Calculated properties

| formula | space group | case | functional | remark | work function [eV] |
|---|---|---|---|---|---|
| As2In2Mg | - | thin film exposing the (10-10) face, about 10 Å thick (on the ordered crystal's own axes), with Tl for the outermost In | WC | - | 4.40 |
| orthorhombic ordered Hf0.75Ti0.25Bi | Pmmn | freestanding sheet, 2 layers | r²SCAN+SOC | - | 4.42 |
| MgY5Sc4 | P4/mmm | (101) surface, 10.2 Å film | DFT (PBEsol) | - | 3.19 |
| hexagonal GaMgZn | P-6m2 | (11-20) slab, 10.8 Å film | DFT (PBEsol) | doubtful | 4.23 |
| tetragonal O4TmV | I41/a | (001) slab, 5.5 Å film | DFT (PBEsol) | - | 6.78 |
| hexagonal FeGeTa | P63mc | (11-20) slab, 6.1 Å film | r2SCAN meta-GGA | - | 4.56 |
| SrPdCuGe2 | I-4m2 | (100) surface, 8.6 Å film | r2SCAN meta-GGA | - | 3.91 |
| cubic CaGa2Mg | Fm-3m | (110) slab, 4.9 Å film | DFT (PBEsol) | doubtful | 3.14 |
| Mo4TaW4 | - | thin film exposing the (100) face, about 10 Å thick (on the ordered crystal's own axes) | DFT (PBEsol) | - | 4.24 |
| tetragonal FeNi | I41/amd | (001) slab, 12.4 Å film | HSE06 hybrid DFT | doubtful | 4.34 |
| SrAgCu | P-6m2 | (11-20) surface, 11.2 Å film | r2SCAN meta-GGA | - | 3.08 |
| cubic InPdPtY | F-43m | (110) slab, 7.1 Å film | HSE06 hybrid DFT | - | 3.72 |
| Pt3CuAl6 | P3m1 | (11-20) surface, 6.3 Å film | r2SCAN meta-GGA | - | 4.69 |
| monoclinic Se4TeV | C2/m | freestanding sheet, 3 layers | r²SCAN+D3(BJ) | - | 5.68 |
| Y2AuAg3 | P4mm | (110) surface, 5.2 Å film | r2SCAN meta-GGA | - | 3.37 |
| rhombohedral Ag2BaGa4Pd | R-3m | (10-10) slab, 5.1 Å film | DFT-LDA | - | 3.70 |
| tetragonal B2Fe2La3N3 | I4/mmm | (100) slab, 7.3 Å film | DFT (PBEsol) | - | 2.63 |
| tetragonal AsCr2 | P4/nmm | (100) slab, 5.2 Å film | DFT (PBEsol) | doubtful | 4.24 |
| orthorhombic ordered Zr0.4Ti0.6N | Immm | (010) slab, 4.4 Å film | SG4 | - | 2.43 |
| Mn6Co5Ga | Cmmm | (010) surface, 12.0 Å film | DFT (PBEsol) | - | 4.77 |
| orthorhombic CoYb3 | Pnma | (100) slab, 7.1 Å film | DFT (PBEsol) | - | 2.67 |
| hexagonal Al3Ti4 | P63/m | (0001) slab, 11.2 Å film | HSE06 hybrid DFT | - | 4.28 |
| Cu5Zn2Al | I4/mmm | (100) surface, 9.3 Å film | DFT (PBEsol) | - | 4.61 |
| Nb3WMo2 | - | (010) film, about 8 Å thick ({100} on the underlying tetragonal axes) | DFT (PBEsol) | - | 3.93 |
| monoclinic HfSTe | P2/m | freestanding sheet, 4 layers | DFT-LDA | - | 5.26 |
| AsMnS4 | - | Si atom occupying an As lattice site in a sheet, 1 in 6 | BEEF-vdW | - | 5.90 |
| rhombohedral BiSc2Se | R3m | (11-20) slab, 7.8 Å film | DFT (PBEsol) | - | 3.83 |
| In5Ir2 | - | thin film exposing the (001) face, about 11 Å thick | optPBE-vdW | - | 4.24 |
| triclinic Cu2LaNi | P-1 | (001) slab, 18.0 Å film | HSE12s | - | 3.66 |
| tetragonal Au8Pt | I4/mmm | (001) slab, 6.1 Å film | EV93 | doubtful | 4.49 |
| tetragonal Hf2In5 | P4/mbm | (100) slab, 10.2 Å film | DFT (PBEsol) | - | 3.84 |
| orthorhombic CrV5 | Cmmm | (100) slab, 10.4 Å film | HSE06 hybrid DFT | - | 4.77 |